Computed values

PBEsol ΔSCF on r2SCAN+rVV10 geometries predicts that a surface Ru atom (bonded to H, 6 Al and 4 Ru, and to B of the adsorbate; 0.1 Å above the adsorbate-free surface's top heavy atom; one of 2 alike) beside intact adsorbed BH3 on bare RuAl(110) (coverage 1.00 per nm²) (remark: its lab check passed, but had no case like this; partly dissociated, with a bond stretched by over 18%) has a Ru 3d5/2 core-level shift with respect to the substrate line of 0.33 eV.